Computed values

Pm$_2$TeS$_2$ [#164] by r²SCAN+rVV10 => mean Bader charge (Pm) 1.91 e, mean Bader charge (Te) -1.26 e, mean Bader charge (S) -1.28 e
K3ScOs2O9 [P-3m1] by r2SCAN meta-GGA => mean Bader charge (K) 0.84 e, mean Bader charge (Sc) 2.10 e, mean Bader charge (Os) 2.55 e, mean Bader charge (O) -1.08 e
LiAcTeO$_5$ [#15] by r2SCAN meta-GGA => mean Bader charge (Li) 0.90 e, mean Bader charge (Ac) 2.37 e, mean Bader charge (Te) 3.46 e, mean Bader charge (O) -1.35 e
HfTa4Nb2 [Ama2] by r2SCAN meta-GGA => mean Bader charge (Hf) 0.84 e, mean Bader charge (Ta) -0.31 e, mean Bader charge (Nb) 0.21 e
Nb$_2$Fe$_3$Ir [#166] by r2SCAN meta-GGA => mean Bader charge (Nb) 1.01 e, mean Bader charge (Fe) -0.08 e, mean Bader charge (Ir) -1.78 e
AgZn$_2$In [#8] by r2SCAN meta-GGA => mean Bader charge (Ag) -0.34 e, mean Bader charge (Zn) 0.08 e, mean Bader charge (In) 0.18 e
NiRhAs4 [P21/c] by r2SCAN meta-GGA => mean Bader charge (Ni) 0.11 e, mean Bader charge (Rh) -0.17 e, mean Bader charge (As) 0.02 e
ZrNiZn$_2$ [#216] by r2SCAN meta-GGA => mean Bader charge (Zr) 1.41 e, mean Bader charge (Ni) -0.89 e, mean Bader charge (Zn) -0.26 e
PdNTe [#14] by r²SCAN+rVV10 => mean Bader charge (Pd) -0.13 e, mean Bader charge (N) -0.02 e, mean Bader charge (Te) 0.15 e
Sr$_2$Ag [#62] by r2SCAN meta-GGA => mean Bader charge (Sr) 1.06 e, mean Bader charge (Ag) -2.13 e
LaPtAg [#63] by r2SCAN meta-GGA => mean Bader charge (La) 1.58 e, mean Bader charge (Pt) -1.17 e, mean Bader charge (Ag) -0.40 e
Rh2ZrGa [I4/mmm] by r2SCAN meta-GGA => mean Bader charge (Rh) -0.96 e, mean Bader charge (Zr) 1.70 e, mean Bader charge (Ga) 0.23 e